Computed values

An O atom (in C5HF6O2; bonded to C, and to Al of the surface; one of 2 alike) of reacted hexafluoroacetylacetone (enol) (split into C5HF6O2 (on Al) and H (on O)) on clean α-Al2O3(0001) (0.73 nm⁻² coverage) was studied in r²SCAN ΔSCF on r²SCAN+rVV10 geometries (remark: not checked against measurements; other products may be lower; less sure, as electrons probably drifted into a level that the hole pulls down), where its core-level O 1s binding-energy shift (relative to O bonded to C in gaseous Hhfac) equals -0.39 eV and its final-state (screening) part of the O 1s shift (relative to O bonded to C in gaseous Hhfac) equals -0.84 eV.
An O atom (of a hydroxyl; neighbours In at 2.16 Å (which has 5 O), In at 2.27 Å (6 O); H at 0.980 Å; 0.98 Å from the defect) at interstitial H (charge -1; as a hydroxyl; nearest metals In at 2.7 Å, In at 2.7 Å, In at 2.9 Å, In at 3.0 Å and Ga at 3.0 Å) in a-In–Ga–Zn–O with cation ratio In:Ga:Zn = 3:1:1 was studied in HSE06 ΔSCF on r²SCAN geometries (remark: a learned potential made the glass; metals trap two of the electrons, and in HSE06 such forms are almost never as stable as charge +1; without the cell's charged background, about 0.2 eV higher per unit of positive charge), where its O 1s BE shift vs. mean O BE of the defect-free film equals 1.19 eV.
Within r²SCAN ΔSCF on HSE06 geometries, an O atom (bonded to 2 Si at 1.67 to 1.68 Å and 1 In at 2.34 Å; 5.4 Å from the defect's centre; 2.9 Å into the amorphous SiO2 from the interface) at an O vacancy (charge +2; 1.3 Å into the amorphous InGaZnO4 from the interface) in a stack of a-SiO2 on a-InGaZnO4 (remark: atoms' shifts narrowly missed their lab check; one small model of the interface; includes a wider rearrangement of the stack; atoms move off their sites; not converged with the cell's size) is found to have a ΔEB(O 1s) relative to the same atom in the defect-free system of 1.64 eV.
An O atom (bonded to 2 Si at 1.61 Å with an angle of 142°; 5.8 Å into the amorphous SiO2 from the interface) in a stack of SiO2 on Si(001) under 1.5% biaxial compression was studied in r²SCAN ΔSCF on HSE06 geometries (remark: atoms' shifts narrowly missed their lab check; one small model of the interface), where its ΔEB(O 1s) referenced to the average line position inside the a-SiO2 layer equals -0.04 eV.